[rev-vdW-DF2] SnSSe (Se-Sn-S from the bottom) on SnSe2 bilayer in AbC CbA stacking, sites lettered from the bottom, anions in capitals, strained to a common lattice (remark: not checked against measurements; sensitive to the choice of valence shells): energy referenced to the AbC AcB stacking order = 102.42 meV per unit cell, interlayer distance between facing atomic planes = 3.805 angstrom
[optB86b-vdW] an antiparallel bilayer of CdCl2 on SnSe2 in AbC BaC stacking, sites lettered from the bottom, anions in capitals, strained to a common lattice (remark: not checked against measurements; sensitive to the choice of valence shells): energy referenced to the AbC AcB stacking order = 0.56 meV per unit cell, interlayer distance between facing atomic planes = 3.070 angstrom
[HSE06-D3(BJ) on r2SCAN+rVV10 geometries] bilayer of PtSSe (S-Pt-Se from the bottom) midway between AbC AcB and AbC BaC stacking, sites lettered from the bottom, anions in capitals (remark: not checked against measurements; sensitive to the layer spacing, which this method didn't relax): energy referenced to the AbC AcB stacking order = 33.94 meV per unit cell
[r2SCAN+rVV10] bilayer of SnSSe (Se-Sn-S from the bottom) on SnSSe (S-Sn-Se from the bottom) midway between AbC AcB and AbC BaC stacking, sites lettered from the bottom, anions in capitals (remark: not checked against measurements): energy referenced to the AbC AcB stacking order = 16.86 meV per unit cell, interlayer distance between facing atomic planes = 3.305 angstrom
[optB86b-vdW] antiparallel-stacked bilayer MgBr2 (AbC CbA), sites lettered from the bottom, anions in capitals (remark: not checked against measurements; sensitive to the choice of valence shells): energy referenced to the AbC AcB stacking order = 55.48 meV per unit cell, interlayer distance between facing atomic planes = 3.810 angstrom
[DFT (LDA)] PtSSe (Se-Pt-S from the bottom) on SnS2 bilayer in AbC CbA stacking, sites lettered from the bottom, anions in capitals, strained to a common lattice (remark: not checked against measurements): energy referenced to the AbC AcB stacking order = 78.60 meV per unit cell, interlayer distance between facing atomic planes = 3.616 angstrom, electrostatic potential difference (vacuum above minus vacuum below) = -712.4 mV
[optB86b-vdW] a bilayer of ZrSSe (Se-Zr-S from the bottom) on ZrS2 midway between AbC AcB and AbC BaC stacking, sites lettered from the bottom, anions in capitals, strained to a common lattice (remark: not checked against measurements; sensitive to the choice of valence shells): energy referenced to the AbC AcB stacking order = 13.83 meV per unit cell, interlayer distance between facing atomic planes = 3.124 angstrom
[DFT (LDA)] bilayer with PtSe2 below and SnSSe above, AbC BaC stacking, SnSSe layered Se-Sn-S from the bottom, sites lettered from the bottom, anions in capitals, strained to a common lattice (remark: not checked against measurements): energy referenced to the AbC AcB stacking order = -1.34 meV per unit cell, interlayer distance between facing atomic planes = 2.864 angstrom, electrostatic potential difference (vacuum above minus vacuum below) = -299.7 mV, interlayer shear frequency ω_S in the rigid-layer model = 15.8 cm^-1, rigid-layer LBM frequency = 30.3 cm^-1
[r2SCAN+rVV10] a bilayer of ZrSSe (Se-Zr-S from the bottom) on HfSe2 with its upper layer shifted 1/6 of the cell's long diagonal from AbC CbA stacking, sites lettered from the bottom, anions in capitals, strained to a common lattice, AbC AcB is at 1/3 (remark: not checked against measurements): energy referenced to the AbC AcB stacking order = 41.33 meV per unit cell, interlayer distance between facing atomic planes = 3.485 angstrom, electrostatic potential difference (vacuum above minus vacuum below) = 60.1 mV
[optB86b-vdW] an antiparallel bilayer of CdI2-type CaCl2 midway between AbC AcB and AbC BaC stacking, sites lettered from the bottom, anions in capitals (remark: not checked against measurements): energy referenced to the AbC AcB stacking order = 16.90 meV per unit cell, interlayer distance between facing atomic planes = 3.075 angstrom
[optB86b-vdW] antiparallel bilayer of CdI2-type PbCl2 in AbC CbA stacking, sites lettered from the bottom, anions in capitals (remark: not checked against measurements): energy referenced to the AbC AcB stacking order = 99.41 meV per unit cell, interlayer distance between facing atomic planes = 3.623 angstrom
[r2SCAN+rVV10] antiparallel bilayer of MgCl2 on SnS2 with its upper layer shifted 5/12 of the cell's long diagonal from AbC CbA stacking, sites lettered from the bottom, anions in capitals, strained to a common lattice, AbC AcB is at 1/3 (remark: not checked against measurements): energy referenced to the AbC AcB stacking order = 6.42 meV per unit cell, interlayer distance between facing atomic planes = 3.206 angstrom, electrostatic potential difference (vacuum above minus vacuum below) = 76.4 mV
[HSE06-D3(BJ) on r2SCAN+rVV10 geometries] antiparallel MgCl2/PtS2 heterobilayer (MgCl2 on top) in AbC CbA stacking, sites lettered from the bottom, anions in capitals, strained to a common lattice (remark: not checked against measurements; sensitive to the layer spacing, which this method didn't relax): energy referenced to the AbC AcB stacking order = 82.35 meV per unit cell
[HSE06-D3(BJ) on r2SCAN+rVV10 geometries] antiparallel MgCl2/HfS2 heterobilayer (MgCl2 on top) in AbC CbA stacking, sites lettered from the bottom, anions in capitals, strained to a common lattice (remark: not checked against measurements; sensitive to the layer spacing, which this method didn't relax): energy referenced to the AbC AcB stacking order = 75.77 meV per unit cell